Computed values

## ordered Hf$_{0.75}$Ti$_{0.25}$O$_2$ (#121)
PBEsol results
remark: doubtful: the cell and its end members may not have kept one structure
ΔE$_{mix}$ vs. P42/nmc HfO$_2$ and P42/nmc TiO$_2$: -25.26 meV/atom

## HfTi3O8 (I-42m)
HSE06 results
remark: doubtful: it includes the strain energy of another functional's geometry
ΔE$_{mix}$ vs. P42/nmc HfO$_2$ and P42/nmc TiO$_2$: -11.26 meV/atom